Compound  Symmetry  Functional  Result  experiment
CsPd2As2  I4/mmm  DFT (r2SCAN)  magnetization M 0.00 μ_B/atom  -
SrNi3O6  No. 12  r2SCAN+U  computed minimum direct band gap 1.02 eV  -
Cu3Fe5O12  Im-3  r2SCAN+U  average volume per atom 9.8 A^3/atom  -
Cs3Mn4F16  No. 2  r2SCAN+U  mass density 3.87 g cm⁻³; energy above the lowest-energy combination of other phases 11 meV atom⁻¹  -
Li2MnF4  Imma  r2SCAN+U  average volume per atom 11.0 A^3/atom  -
MgAuGa  No. 129  DFT (r2SCAN)  mass density 8.75 g cm⁻³; cohesive energy E_c 3.01 eV atom⁻¹; DOS at E_F 0.40 per eV per atom  -
NbRu  P4/mmm  DFT-PBE  heat of formation -0.19 eV atom⁻¹  -
rocksalt lithium chloride  -  r2SCAN0  computed minimum direct band gap 9.12 eV; mass density 2.13 g cm⁻³; energy above the lowest-energy combination of other phases -2072 meV atom⁻¹  band gap 9.4 eV (rock salt, mostly low-temperature values), density 2.07 g/cm³ (rock-salt)
2H-MoSe2  P63/mmc  r2SCAN+rVV10  computed energy band gap 0.98 eV  band gap 1.1 eV (n-type)
Sc6BeP2  No. 189  DFT (r2SCAN)  highest magnetic moment on any atom 0.61 μB; J_s 0.42 T; magnitude of the spin polarization at the Fermi level 55 %; lowest energy among non-FM spin configurations, referenced to FM 46.6 meV per magnetic atom  -
BaHgZnSb2  No. 62  DFT (r2SCAN)  mass density 7.07 g cm⁻³; energy above the lowest-energy combination of other phases 21 meV atom⁻¹; cohesive energy E_c 2.40 eV atom⁻¹; DOS at E_F 0.037 per eV per atom  -
NaAlTe2  I4/mcm  DFT-PBE  average volume per atom 29.7 A^3/atom  -